crystal & case & functional & remark & segregation energy from an interstitial site in bulk Rh (negative if bound) [eV] \\
\hline
fcc Rh Σ11 (113)[1-10] symmetric tilt grain boundary containing H solute & most stable interstitial site, solute coverage of 1 atom per 0.84 nm² & DFT (r2SCAN) & this method missed its lab check & -0.17 \\